First-principles data

Hf4MoB2 in Cmmm; a learned potential, which relaxed it where DFT didn't; MLIP-optimized volume 15.81 A^3/atom; formation energy from geometry optimization with a machine learning interatomic potential alone -0.410 eV per atom; MLIP hull distance at the MLIP-optimized geometry 82 meV atom⁻¹
tetragonal SrBe2SiP in I4mm; a learned potential, which relaxed it where DFT didn't; MLIP-optimized volume 17.02 A^3/atom; formation energy from geometry optimization with a machine learning interatomic potential alone -0.412 eV per atom; MLIP hull distance at the MLIP-optimized geometry 142 meV atom⁻¹
LiTi2ZnSb2 in P4mm; a learned potential, which relaxed it where DFT didn't; MLIP-optimized volume 19.27 A^3/atom; formation energy from geometry optimization with a machine learning interatomic potential alone -0.441 eV per atom; MLIP hull distance at the MLIP-optimized geometry 104 meV atom⁻¹
ScCoAl5 in P4/mmm; a learned potential, which relaxed it where DFT didn't; MLIP-optimized volume 15.98 A^3/atom; formation energy from geometry optimization with a machine learning interatomic potential alone -0.481 eV per atom; MLIP hull distance at the MLIP-optimized geometry -2 meV atom⁻¹
La2SiOI in C2/m; a learned potential, which relaxed it where DFT didn't; MLIP-optimized volume 26.66 A^3/atom; formation energy from geometry optimization with a machine learning interatomic potential alone -2.062 eV per atom; MLIP hull distance at the MLIP-optimized geometry 118 meV atom⁻¹
triclinic Pd13Be3 in P1; a learned potential, which relaxed it where DFT didn't; MLIP-optimized volume 13.51 A^3/atom; formation energy from geometry optimization with a machine learning interatomic potential alone -0.199 eV per atom; MLIP hull distance at the MLIP-optimized geometry 110 meV atom⁻¹
cubic Ti6TcP in Pm-3; a learned potential, which relaxed it where DFT didn't; MLIP-optimized volume 15.58 A^3/atom; formation energy from geometry optimization with a machine learning interatomic potential alone -0.313 eV per atom; MLIP hull distance at the MLIP-optimized geometry 257 meV atom⁻¹
rhombohedral Ca3Sc5As4 in R-3m; a learned potential, which relaxed it where DFT didn't; MLIP-optimized volume 26.37 A^3/atom; formation energy from geometry optimization with a machine learning interatomic potential alone -0.960 eV per atom; MLIP hull distance at the MLIP-optimized geometry 125 meV atom⁻¹
trigonal La2HgO2Se2 in P-3m1; a learned potential, which relaxed it where DFT didn't; MLIP-optimized volume 24.50 A^3/atom; formation energy from geometry optimization with a machine learning interatomic potential alone -2.388 eV per atom; MLIP hull distance at the MLIP-optimized geometry 161 meV atom⁻¹
hexagonal RbNaGa2As2 in P-6m2; the learned potential PET-MAD, at its own relaxed structure and not DFT's; MLIP-optimized volume 24.39 A^3/atom; formation energy from geometry optimization with a machine learning interatomic potential alone -0.481 eV per atom; MLIP hull distance at the MLIP-optimized geometry 32 meV atom⁻¹
tetragonal Y2Ru2Sn in P4/mbm; a learned potential, which relaxed it where DFT didn't; MLIP-optimized volume 20.86 A^3/atom; formation energy from geometry optimization with a machine learning interatomic potential alone -0.457 eV per atom; MLIP hull distance at the MLIP-optimized geometry 93 meV atom⁻¹
rhombohedral ScZr2MoC4 in R-3m; a learned potential, which relaxed it where DFT didn't; MLIP-optimized volume 11.97 A^3/atom; formation energy from geometry optimization with a machine learning interatomic potential alone -0.628 eV per atom; MLIP hull distance at the MLIP-optimized geometry 130 meV atom⁻¹
orthorhombic MgPdAl in Cmcm; a learned potential, which relaxed it where DFT didn't; MLIP-optimized volume 16.83 A^3/atom; formation energy from geometry optimization with a machine learning interatomic potential alone -0.634 eV per atom; MLIP hull distance at the MLIP-optimized geometry 39 meV atom⁻¹
monoclinic TlBO2 in P21; a learned potential, which relaxed it where DFT didn't; MLIP-optimized volume 16.61 A^3/atom; formation energy from geometry optimization with a machine learning interatomic potential alone -1.945 eV per atom; MLIP hull distance at the MLIP-optimized geometry 53 meV atom⁻¹
NaBa2TcH6 in P-3m1; a learned potential, which relaxed it where DFT didn't; MLIP-optimized volume 15.30 A^3/atom; formation energy from geometry optimization with a machine learning interatomic potential alone -0.389 eV per atom; MLIP hull distance at the MLIP-optimized geometry 70 meV atom⁻¹
Li6CaCuAl in P3m1; a learned potential, which relaxed it where DFT didn't; MLIP-optimized volume 19.60 A^3/atom; formation energy from geometry optimization with a machine learning interatomic potential alone -0.028 eV per atom; MLIP hull distance at the MLIP-optimized geometry 59 meV atom⁻¹
cubic LiAg2Sn in Fm-3m; a learned potential, which relaxed it where DFT didn't; MLIP-optimized volume 17.52 A^3/atom; formation energy from geometry optimization with a machine learning interatomic potential alone -0.226 eV per atom; MLIP hull distance at the MLIP-optimized geometry -18 meV atom⁻¹
TaRuZn in I4mm; a learned potential, which relaxed it where DFT didn't; MLIP-optimized volume 15.04 A^3/atom; formation energy from geometry optimization with a machine learning interatomic potential alone -0.179 eV per atom; MLIP hull distance at the MLIP-optimized geometry 153 meV atom⁻¹
Ba2LaP2 in P-3m1; a learned potential, which relaxed it where DFT didn't; MLIP-optimized volume 38.44 A^3/atom; formation energy from geometry optimization with a machine learning interatomic potential alone -1.255 eV per atom; MLIP hull distance at the MLIP-optimized geometry 47 meV atom⁻¹
trigonal LaBe2As2 in P-3m1; a learned potential, which relaxed it where DFT didn't; MLIP-optimized volume 18.29 A^3/atom; formation energy from geometry optimization with a machine learning interatomic potential alone -0.758 eV per atom; MLIP hull distance at the MLIP-optimized geometry 73 meV atom⁻¹